DFT results

We ran DFT-PBEsol on InGaSb2 (P3m1) (-1% uniaxial strain along [11-20]) and found that its strain-induced change in total energy is 0.644 meV per atom and its σ (uniaxial, tension positive) is -0.622 GPa.

We ran DFT-PBE on trigonal AlIn5N6 (P3m1, No. 156) ((0001)-plane biaxial strain: +1.5%, cell clamped out of plane) and found that its strain-induced change in total energy is 5.677 meV per atom and its average in-plane stress (σxx + σyy)/2 (tensile > 0) is 4.258 GPa.